Computed values

initially bare Si(100), with buckled dimers (p(2×2)), then modified (added Cl: 8.5 per nm²), recoil ejection of SiCl2 from the surface, kick along the outward normal to the group SiCl2 as a whole, which has 2 Si-Si bonds to the surface and whose Si lies 3.57 Å below the highest atom, 1.18 nm² cell at 0 K, one trajectory after a recoil of 6.226 eV / r2SCAN molecular dynamics / max atomic displacement (slab atoms, at the time of SiCl2 escape) 1.14 Å
rearranged form of fluorinated monoclinic HfO2(-111), with F, then modified (O replaced by 2 F: 0.8 per nm²), recoil ejection of HfF3 from the surface, HfF3 launched as a whole with 9.752 eV along the outward normal, its Hf having 3 bonds to surface F and lying 1.07 Å below the outermost atom, 1.31 nm² surface cell, T = 0 K, single trajectory / r2SCAN molecular dynamics (remark: may be off, as the trajectory didn't conserve energy well) / max atomic displacement (slab atoms, at the time of HfF3 escape) 0.68 Å
1L MoS2 with 8.6 O_S substitutions per nm², recoil ejection of MoO from the surface, 18.8 eV outward normal kick, whole MoO moiety with shared ligands, anchored by 3 Mo-S, 2 Mo-O and 2 O-Mo bonds, Mo 1.63 Å below the highest atom, 1.40 nm² cell, 0 K, 1 trajectory / r2SCAN molecular dynamics / max atomic displacement (slab atoms, at the time of MoO escape) 3.43 Å